{"compound": "InPd2Zn", "space_group": "#225", "method": "DFT-r2SCAN", "mean atomic volume [Å³/atom]": 16}
{"compound": "CdSnMg2Se4", "space_group": "#12", "method": "PET-MAD-S 1.6 (machine-learned potential)", "mean atomic volume [Å³/atom]": 23}